At the r2SCAN + transition-state theory with r2SCAN vibrations level, a vacant molybdenum site (Va<sub>Mo</sub>) in molybdenum silicide (MoSi<sub>2</sub>) (space group I4/mmm, #139) (remark: this method missed its lab check on diffusion in compounds; a lower path may exist; uses lower magnetic states in which it wasn't relaxed) shows a base-10 logarithm of the point-defect diffusivity (cm²/s) at 300 °C for migration within the basal plane of -50.7. According to r2SCAN + transition-state theory with r2SCAN vibrations, the Ti adatom on Si/Ti-terminated C54 TiSi2(100) (ideal cut, with a the shortest axis and c the longest) (remark: this method missed its lab check on pure metals' adatoms; a lower path may exist; may depend on the cell's size; uses lower magnetic states in which it wasn't relaxed; this ideal face wouldn't be stable in equilibrium; the path runs obliquely to this direction) has a base-10 logarithm of the defect diffusion coefficient (cm²/s) across [0-11] at 300 °C of -18.6.